Simulation summary

compound; symmetry; functional; remark; highest phonon wavenumber at q = 0 (without LO–TO splitting) [cm⁻¹]
SrMgPd; Pnma; PET-MAD-S 1.6 (machine-learned potential); without LO-TO splitting; 232
CaYRhGa; Amm2; DFT (PBEsol); without LO-TO splitting; 218
Ti₃MoN₂; C2/m; PET-MAD-S 1.6 (machine-learned potential); without LO-TO splitting; 635
NiSn₆Bi; C2/m; DFT (PBEsol); without LO-TO splitting; 246
W₄Ni₃; Cm; DFT (PBEsol); without LO-TO splitting; 250
MgTi₅N₆; C2/m; DFT (PBEsol); without LO-TO splitting; 642
LaAt₃; Cmcm; rVV10; without LO-TO splitting; 125
ordered CuIn₀.₅Al₀.₅Se₂; I-42m; PET-OMat-S (machine-learned potential); without LO-TO splitting; 351
CrPd₃Cu₃; P6₃/m; DFT (PBEsol); "not the ground state; without LO-TO splitting"; 241
Rb₂LiAlF₆; P-3m1; SevenNet-l3i5 (machine-learned potential); without LO-TO splitting; 643
SrMgBiI; R-3m; DFT-LDA; without LO-TO splitting; 246
PbCdSn₂Te₄; C2/m; PET-OMat-S (machine-learned potential); without LO-TO splitting; 109
La₄RhPd; P4/mcc; DFT (PBEsol); without LO-TO splitting; 141
HfAu₄Ga; Cmmm; SevenNet-l3i5 (machine-learned potential); without LO-TO splitting; 132
BaCaLa; P4/nmm; DFT (PBEsol); without LO-TO splitting; 136
TiNb₂Mo; Fm-3m; PET-OMAD-S (machine-learned potential); without LO-TO splitting; 252
BaPtGa; P2₁3; PET-OMat-S (machine-learned potential); without LO-TO splitting; 201
Sr₃AuIn₃Ge₂; P-62m; PET-OMAD-S (machine-learned potential); without LO-TO splitting; 152
Pb₂FeBiO₆; C2/m; PET-OMat-S (machine-learned potential); "not the ground state; without LO-TO splitting"; 557
CsKPdH₄; I-4m2; DFT (PBEsol); without LO-TO splitting; 1865
BaPtNiAl5; Imm2; SevenNet-0 (machine-learned potential); without LO-TO splitting; 412
Ti₄Mo₃; R-3m; DFT (PBEsol); without LO-TO splitting; 240
LaRhNiSnAs; P4/nmm; DFT (PBEsol); without LO-TO splitting; 246
NbAuSe₂; P6₃/mmc; DFT (PBEsol); without LO-TO splitting; 351